According to r2SCAN+rVV10, a bilayer of BiTeBr (Te-Bi-Br from the bottom) in AbC BcA stacking (sites lettered from the bottom, anions in capitals) (remark: not checked against measurements) has an energy relative to AbC AbC stacking of 4.77 meV per unit cell, an electrostatic potential step (vacuum above minus below) of -1574.8 mV and an electron transfer from the lower layer to the upper of -0.91 ×10¹² cm⁻².
According to HSE06 (relaxed in HSE06), chlorine interstitial defect in a-Ga-Zn-O, Ga/Zn = 1/5 (where the charge -1 state is a chloride ion with Cl bound to one Zn at 2.35 Å and another at 2.47 Å, Fermi energy at the conduction band edge, relative to half a Cl$_{2}$ molecule) (remark: a learned potential made the glass; not checked against measurements; one site in one model; includes a lasting rearrangement of the glass) has a formation energy (charge -1) of -0.87 eV.
At the HSE06 hybrid DFT level, the V$_{Hf}$-Si$_{Hf}$ associate in hafnon (hafnium(IV) silicate) (charge -1, spin 1/2, about C1 symmetry, nucleus: O with 1 Si at 1.63 Å and 2 Hf at 2.11 to 2.32 Å, 2.78 Å from the atom with the most spin) shows an isotropic ¹⁷O hyperfine coupling a of -5.21 MHz, an axial ¹⁷O hyperfine coupling b (A∥ = a + 2b) of -4.87 MHz, a quadrupole coupling eQVzz/h of ¹⁷O of 2.98 MHz, a field-gradient asymmetry η of 0.88, a net spin on the atom (in its Voronoi cell) of 0.025 electrons and a net s spin on the atom (in its PAW sphere) of 0.001 electrons.
At the r2SCAN meta-GGA level, hydrogen interstitial defect in a-In-Ti-O, In/Ti = 5/1 (remark: a learned potential made the glass; not checked against measurements; leaves out levels buried in the valence band; some of its traps are shallow in r2SCAN, and may ionise in a larger cell) shows a standard deviation over sites of the filled Kohn-Sham defect level (charge -1, as a hydroxyl beside two trapped electrons) of 0.30 eV.
According to LAK on r2SCAN geometries, an O atom (bonded to 1 In and 3 Zn; 3.18 Å from the defect) at an O vacancy holding one H (charge +1; as H on metal; the missing O was bonded to 2 In and 1 Zn; nearest metals Zn at 1.9 Å, In at 2.2 Å, In at 2.6 Å, Zn at 2.7 Å and In at 3.3 Å) in amorphous oxide of In and Zn in the atomic ratio 5:1 (remark: such values missed their lab check; a learned potential made the glass; includes a lasting rearrangement of the glass) has a quadrupole coupling C_Q of ¹⁷O of 0.43 MHz.
According to HSE06 hybrid DFT, the Ti$_{Hf}$-Mg$_{Hf}$ associate in monoclinic hafnium(IV) oxide (spin state with total moment 0 μB for defect charge 0 and 1 μB for defect charge -1, metastable form of the defect at charge -1) (remark: one charge is never the lowest (negative U)) has a transition level above valence band (0/-1) of 3.71 eV and a transition level below conduction band (0/-1) of 2.01 eV.
According to rev-vdW-DF2, Ta(HN(CH$_{3}$)$_{2}$)(NH)* → Ta(NH)* + HN(CH$_{3}$)$_{2}$* on the N-terminated ε-TaN(10$\bar{1}$1) surface (remark: this method missed its lab check) has an activation barrier from the adsorbed reactant of 0.80 eV.
At the r2SCAN-D4/SMD//B3LYP-D4 level, Hf-O bond breaking in the cluster Hf(OH)$_{3}$-OY(OH)$_{2}$(H$_{2}$O), modelling doped or mixed HfO$_{2}$, by H$_{2}$O$_{2}$ in aqueous solution, the O-O bond of H$_{2}$O$_{2}$ kept intact (3 additional explicit waters, etchant concentration 1 mol/L, via initial coordination of the entering group to the metal) (remark: this method missed its lab check; includes the metal's uptake of water; the metal may hold too few waters; forms with a further bridge, which can be much lower, were left out) shows a Gibbs energy of the product complex relative to the separated reactants (25 °C) of -106.7 kJ/mol.
According to optB88-vdW//rev-vdW-DF2, adsorbed CH$_{3}$C(CH$_{3}$)NH on Al-terminated Ni$_{2}$Al$_{3}$(10$\bar{1}$1) (remark: the same calculation in rev-vdW-DF2 missed its lab check on binding energies) has a harmonic free energy of adsorption at 10 Pa (200 °C) of -0.96 eV, a harmonic free energy of adsorption at 10 Pa (300 °C) of -0.66 eV and a harmonic free energy of adsorption at 10 Pa (400 °C) of -0.37 eV.
According to LC-ωPBE-D3(BJ)/SMD//B3LYP-D4, WO$_{2}$(OH)–OWO$_{2}$OH + H2O (aqueous W–O cleavage, WO$_{3}$ cluster model) (4 extra explicit H2O, pure water, hydrolysis reaction) (remark: this method missed its lab check; the metal has fewer neighbors than in many solids, so may react far more easily than its film; the metal may hold too few waters; ωB97M-V's barriers on metals are below measured ones; forms with a further bridge, which can be much lower, were left out) has a Gibbs energy barrier at 25 °C (largest rise from the reactants or any minimum reached first) of 43.6 kJ/mol and a log10 of the Eyring rate per bond in s⁻¹ (25 °C, in pure water) of 5.2.
According to r2SCAN+rVV10, a loss peak (mostly the C-O stretch of O bonded to C and Ru) in the infrared difference spectrum (after less before, reacting groups only, field normal to the surface, 20 cm-1 line width) of the step W(CO)5* → W(CO)4* + CO* (earlier: W(CO)6 dissociates at its bond to CO) on uncovered (0001) face of ruthenium (computational cell 1.0 nm² in area) (remark: such values missed their lab check in r2SCAN+rVV10; the product may have lower forms) has a harmonic wavenumber of 1564 cm-1.
According to ωB97M-V/SMD//B3LYP-D4 with no outer waters, the aqueous conversion of [Fe(C5H7O2)(OH)(H2O)2] (distorted trigonal bipyramidal, quintet, ligand bound by 2 carbonyl O) to [Fe(C5H7O2)(OH)(H2O)] (tetrahedral, quintet, ligand bound by 2 carbonyl O) (balanced by liquid water; ligand, in any protonation state: acetylacetonate) (remark: not checked against measurements) has a standard Gibbs energy change at 25 °C of 4.4 kJ/mol.
At the r2SCAN meta-GGA level, the recoil ejection of In from the surface of adsorbate-free InAs(110) (In knocked outward at 0° to the surface normal, starting 0.72 Å below the highest atom, 3 In-As bonds to the substrate, 1.57 nm² supercell at 0 K) shows a mean length of its In-As bonds to the surface (before the kick) of 2.61 Å, a Bader charge of the kicked In (before the kick) of 0.71 e and a mean Bader charge of the As bonded to it (before the kick) of -0.71 e.
According to HSE06 on r2SCAN+rVV10 geometries, Si-doped layered hexagonal Al$_{0.75}$Sc$_{0.25}$N with charge-compensating cation vacancies (Si on 6.25%, vacancies on 2.08% of cation sites), layers held flat (in-plane cell vectors of the wurtzite phase's (0001) plane scaled by +2% biaxial strain, one special quasi-random Al$_{32}$Sc$_{12}$Si$_{3}$N$_{48}$ cell) (remark: this method missed its lab check) has a theoretical band gap (counting any defect levels) of 3.04 eV.
According to LAK on r2SCAN geometries, an O atom (bonded to 1 In and 3 Ga; 2.91 Å from the defect) at an O vacancy holding one H (charge +1; as H on metal; the missing O was bonded to 3 In and 1 Ga; nearest metals Ga at 1.9 Å, In at 2.1 Å, In at 2.3 Å, In at 2.7 Å and In at 3.6 Å) in amorphous In-Ga oxide (In:Ga = 1:2) (remark: such values missed their lab check; a learned potential made the glass; the sign means little, as η is near 1) has a quadrupole coupling C_Q of ¹⁷O of -3.97 MHz.
According to r2SCAN meta-GGA, an O atom (bonded to 3 Ga; 3.34 Å from the defect) at interstitial H (charge -1; as H on metal; nearest metals Ga at 1.6 Å, In at 1.9 Å, Ga at 2.9 Å, In at 3.3 Å and Ga at 3.4 Å) in amorphous indium gallium zinc oxide with an atomic ratio of In:Ga:Zn = 2:3:1 (remark: not checked against measurements; a learned potential made the glass; usually not the lowest form at this charge; includes a lasting rearrangement of the glass; without the cell's charged background, about 0.2 eV higher per unit of positive charge; with the core hole its sign may differ) has an initial-state O 1s binding-energy shift (relative to its element's mean in the defect-free film) of 0.50 eV and an initial-state O 1s binding-energy shift (relative to the same atom without the defect) of 0.03 eV.
According to binary-encounter-Bethe (BEB) theory on G0W0 levels//ωB97X-D3(BJ), gaseous Ru(acac)3 (name: tris(acetylacetonato)ruthenium) (remark: not checked against measurements) has an electron-impact ionization rate coefficient (Maxwellian electrons, kT = 2 eV) of 2.3e-15 m³/s, an electron-impact ionization rate coefficient (Maxwellian electrons, kT = 3 eV) of 1.5e-14 m³/s, an electron-impact ionization rate coefficient (Maxwellian electrons, kT = 5 eV) of 8.2e-14 m³/s and an electron-impact ionization rate coefficient (Maxwellian electrons, kT = 10 eV) of 4e-13 m³/s.
At the rev-vdW-DF2//r2SCAN+rVV10 level, the etch step (*Si)(*SiH)2Si• + SF4(g) → (*Si)(*SiH)2SiF + SF3(g) (the dangling bond taking F from SF4) on H-Si(110) surface with each top Si atom singly terminated (simulation box with 1.25 nm² in-plane area) (remark: not checked against measurements; a structure isn't fully relaxed) shows a reaction energy (from the separated reactants to the separated products) of -1.73 eV and a desorption energy of the gaseous product of 0.21 eV.
According to r2SCAN meta-GGA, the N$_{O}$-Al$_{Y}$ associate in C-type yttrium sesquioxide (charge +2, C1 symmetry, local vibrational mode: the highest of 5, mainly a stretch of O-N) has a share of the mode's kinetic energy (on the defect's N) of 0.52, a share of the mode's kinetic energy (on an O 1.41 Å from the defect's N) of 0.47 and an angle of the motion from a ⟨111⟩ direction (for the defect's N) of 21 degrees.
At the r2SCAN meta-GGA level, the 24 In atoms in amorphous indium gallium zinc oxide with an atomic ratio of In:Ga:Zn = 2:1:3 (defect-free, melt-quenched sample 3) (remark: not checked against measurements; a learned potential made the glass) shows a standard deviation over atoms of the initial-state In 1s shift of 0.22 eV, a lowest initial-state In 1s binding-energy shift (relative to their mean) of -0.38 eV and a highest initial-state In 1s binding-energy shift (relative to their mean) of 0.56 eV.
At the HISS level, oxygen interstitial defect in a-Ga-Zn-O, Ga/Zn = 1/2 (where the defect of charge 0 is a peroxide species, first O coordinated to Ga at 1.89 Å and Zn at 1.98 Å, second to Zn at 1.96 and 1.98 Å) (remark: a learned potential made the glass; not checked against measurements, and a related check on crystals missed; one site in one model; includes a lasting rearrangement of the glass) shows a transition level below conduction band (0/-2) of 1.90 eV and a transition level above valence band (0/-2) of 1.92 eV.
At the rev-vdW-DF2 on r2SCAN+rVV10 geometries level, the reaction Se-Se + H2S → Se-SH + H-Se of one molecule with one Se-Se bond in GeSe$_{2}$ glass (reacting bond 2.34 Å long, chosen for a low transition-state energy, attacked atom Se bonded to 1 Se and 1 Ge, leaving atom Se bonded to 1 Se and 1 Ge, angle 102° to the bond) (remark: not checked against measurements; a learned potential made the glass) shows an energy of the molecule beside the bond before it reacts (relative to the free gas and the empty glass) of -0.27 eV.
According to HSE06 hybrid DFT, Si on C's site next to interstitial F in 4H-SiC (P63mc) (on the hexagonal site of C, net spin 1 μB at charge 0 and 0 μB at charge -1) (remark: one charge is never the lowest (negative U); such barriers missed their lab check, and real ones can be far lower) has a classical capture barrier from the configuration-coordinate curves (electron capture at charge 0) of 1.04 eV, a Marcus capture barrier (electron capture at charge 0) of 0.68 eV and a Marcus capture barrier (hole capture at charge -1) of 0.13 eV.
At the LC-ωPBE-D3(BJ)/SMD//B3LYP-D4 level, the wet-chemical oxidation of the Si-H bond in a SiH(GeH$_{3}$)(OH)-H cluster representing SiGe by aqueous HO$_{2}$⁻ (3 extra explicit H2O, [etchant] = 1 M, multistep oxidation pathway) (remark: this method missed its lab check) shows a Gibbs energy of the reactant complex relative to the separated reactants (25 °C) of -11.1 kJ/mol, a Gibbs energy of the first transition state relative to the separated reactants (Si-O forms, 25 °C) of 26.7 kJ/mol, a Gibbs energy of the intermediate relative to the separated reactants (adduct, 25 °C) of -2.4 kJ/mol, a Gibbs energy of the second transition state relative to the separated reactants (H-O forms, Si-H breaks, O-O breaks and H transfer, 25 °C) of 76.4 kJ/mol and a Gibbs energy of the product complex relative to the separated reactants (25 °C) of -444.0 kJ/mol.
According to rev-vdW-DF2 on r2SCAN+rVV10 geometries, one Ne atom on free-standing monolayer 1H-MoS2 with two neighbouring S vacancies in the upper face (at the transition state for passing through) (remark: bonds of the sheet break open; new bonds form within the sheet) has a net spin moment of 0.00 μB.
According to r2SCAN+rVV10 on rescaled r2SCAN geometries, I$_{i}$ in rhodium monosilicide (RhSi) (#62) (a further low-energy defect structure, host Si dislodged to an off-lattice position by I taking its site, 6 Rh and 3 Si around the I atom, which lies 0.10 Å from the closest ideal Si site) (remark: not checked against measurements; the lowest interstitial has a host atom off its site, which may take a high barrier to reach; the small cell strains the interstitial, raising its energy) has a relative energy (above r2SCAN's most stable site, which has I next to 6 Rh and 4 Si, host Si displaced off the lattice sites; without zero-point energy) of 0.05 eV.
At the RPBE on r2SCAN+rVV10 geometries level, a shorted capacitor of tetragonal (P4mm) BaTiO3 (001) on SrO-ended SrRuO3(001) and under Al(001) (17 cation planes thick, ending in TiO2, cubic perovskite SrRuO3 and fcc Al strained to fit the film, abrupt single-domain model, polarized away from the top interface, reached by spontaneous reversal from the opposite polarity) (remark: not checked against measurements; an electrode reconstructed; carriers spilled into the film in r2SCAN+rVV10, so barriers and fields reflect a pinned band edge, not the interface) shows an out-of-plane electric field in the film (negative if it opposes the polarization) of 1.1 MV/cm.
At the r2SCAN meta-GGA level, C on Si's site next to Ti on Si's site in β-Si3N4 (P63/m) (in its lowest form at each charge) (remark: the supercell may bias an open shell's anisotropy; not checked against measurements) shows a lowest principal value of the elastic dipole (positive if it expands the crystal) (charge +1, Fermi level at the valence band top) of -4.5 eV, a middle principal value of the elastic dipole (positive if it expands the crystal) (charge +1, Fermi level at the valence band top) of -2.8 eV and a highest principal value of the elastic dipole (positive if it expands the crystal) (charge +1, Fermi level at the valence band top) of 16.7 eV.
According to RPBE//r2SCAN+rVV10, the removal of one surface atom as IrH(g) on H-covered Ir(111) at a coverage of 15.7 H atoms/nm², starting from the clean surface (periodic surface cell, 0.76 nm² in area) (remark: not checked against measurements; an upper bound) has a removal energy (at the easiest site found, with any ligands taken from the surface) of 6.84 eV.
According to DD-PBE0 on HSE06 geometries, Cr$_{Ti}$ in anatase (titanium(IV) oxide) (charge 0, spin 1, about C2v symmetry, nucleus: O with 1 Cr at 1.89 Å and 2 Ti at 1.95 to 1.99 Å, 1.89 Å from the atom with the most spin, mean of 2 alike) has an isotropic ¹⁷O hyperfine coupling a of 3.83 MHz, an axial ¹⁷O hyperfine coupling b (A∥ = a + 2b) of -3.19 MHz, a quadrupole coupling eQVzz/h of ¹⁷O of -3.27 MHz and a net spin on the atom (in its Voronoi cell) of -0.001 electrons.
According to RPBE//rev-vdW-DF2, adsorbed SiH$_{4}$ reacting with adsorbed Cl to give adsorbed SiH$_{3}$ plus adsorbed HCl on the Si-terminated (110) surface of Mo$_{3}$Si precovered with 8.9 Cl per nm² (slab area 1.35 × 10⁻¹⁴ cm² per cell) (remark: not checked against measurements; the layer rearranges into a higher form than its reference, and a lower one may exist) has a reaction energy (each species adsorbed separately) of 0.61 eV.
According to r2SCAN + T-matrix and Boltzmann transport, Si$_{i}$ in B3 aluminium antimonide (defects of charge +2, ignoring scattering from mobile carriers) (remark: this method missed its lab check on dopants that give free carriers; the defect's scattering is probably a little low) has a lattice thermal conductivity at 300 K (1e17 defects/cm³) of 62.6 W/(m K), a lattice thermal conductivity at 300 K (1e18 defects/cm³) of 60.5 W/(m K), a lattice thermal conductivity at 300 K (1e19 defects/cm³) of 48.9 W/(m K), a lattice thermal conductivity at 300 K (1e20 defects/cm³) of 26.2 W/(m K) and a lattice thermal conductivity at 300 K (1e21 defects/cm³) of 11.3 W/(m K).